| Compound | Space group | Method | Remark | Result |
|---|---|---|---|---|
| hexagonal tantalum hemicarbide(10-11) | P6₃mc | GGA-PBEsol | - | E_surf 3.27 J m⁻² |
| LiMg2NiO4 | Cmce | r2SCAN+U | the magnetic order is undecided | maximum local magnetic moment 1.14 μB; magnetization 0.00 T; magnetic energy difference ΔE = E_other − E_FM (lowest-energy other order) 0.0 meV per magnetic atom |
| tetragonal ZnBe₃Te₄ | I-42m | a fit to the RPA's screening (on r2SCAN's bands) | - | range-separation parameter of the model dielectric function 1.21 Å⁻¹ |
| orthorhombic KAlSb₄ | Pnma | HSE | - | formation energy per atom -0.30 eV/atom |